crystal  system  theory  remark  result
hydrogen-terminated silicon (100)-(2×1) with one hydrogen atom at each end of every dimer  band of the antisymmetric C-H stretch of CH3 bonded to N (the higher in wavenumber of 2 such; 3 modes per cell) at the reacting site after the step Si-H* + HfCp(NMe2)3 → Si-Hf(C5H5)(NMe2)2* + HNMe2, 1.2 nm² supercell  rev-vdW-DF2  the product may have lower forms  avg. bond length (stretching bonds) 1.102 Å
hydroxylated (001) surface of monoclinic HfO2 with 7.6 bridging OH groups per nm²  band of the O-H stretch of hydrogen-bonded OH bonded to two Hf (the lower in wavenumber of 2 such; one mode per cell) at the reacting site after the step O-H* + SiMe3(NMe2) → O-SiMe3* + HNMe2, 1.1 nm² supercell  r2SCAN+rVV10  the product may have lower forms  avg. bond length (stretching bonds) 0.989 Å; longitudinal interatomic force constant (Cartesian IFC) of the bond 36.9 eV/Å²; H-bond contact distance between H and O 1.80 Å
hydroxylated α-Al2O3(0001) surface with 15.3 bridging OH groups per nm²  band of the Mo-F stretch of F bonded to Mo (mixed with the bend of OH bonded to two Al; the lower in wavenumber of 2 such; one mode per cell) at the reacting site before the step O-H* + O-MoF5* → (O)2MoF4* + HF (earlier: MoF6 binds at O-H and loses F as HF), 1.4 nm² supercell  PBEsol  -  avg. bond length (stretching bonds) 1.895 Å
amorphous SiO2 with 4.1 OH per nm²  band of the Si-O stretch of OH bonded to Si (mixed with the bend of OH bonded to Si; wag of SiH2 bonded to two O; the lower in wavenumber of 2 such; one mode per cell) at the reacting site after the step O-H* + O-SiH3* → (O)2SiH2* + H2 (earlier: SiH3(NiPr2) binds at O-H and loses NiPr2 as HNiPr2), 1.5 nm² cell  r2SCAN+rVV10  one small patch, and a learned potential made the glass; the product may have lower forms  avg. bond length (stretching bonds) 1.609 Å; longitudinal interatomic force constant (Cartesian IFC) of the bond 29.6 eV/Å²; proportion of the band due to the named motion 31 %
germanium (100)-(2×1) surface with one OH group and one hydrogen atom per dimer and the groups lined up on one side of the row  band of the O-H stretch of OH bonded to Ge (the lower in wavenumber of 2 such; one mode per cell) at the reacting site after the step O-H* + HfCl4 → O-HfCl3* + HCl, 1.3 nm² supercell  rev-vdW-DF2  the product may have lower forms  avg. bond length (stretching bonds) 0.983 Å
β-Si3N4(0001) with NH2 and NH coverages of 6.0 and 6.0 nm⁻²  band of the antisymmetric Si-N stretch of N bonded to Hf and two Si (one mode per cell) at the reacting site after the step N-H* + Hf(OMe)4 → N-Hf(OMe)3* + MeOH, 1.5 nm² supercell  r2SCAN+rVV10  the product may have lower forms  avg. bond length (stretching bonds) 1.686 Å; longitudinal interatomic force constant (Cartesian IFC) of the bond 21.7 eV/Å²; proportion of the band due to the named motion 72 %
uncovered (0001) face of ruthenium  band of the antisymmetric C-H stretch of CH3 bonded to C (2 modes per cell) at the reacting site after the step EtSH → SEt* + H* (EtSH dissociates at a bond to H), 1.0 nm² supercell  PBEsol  the product may have lower forms  avg. bond length (stretching bonds) 1.104 Å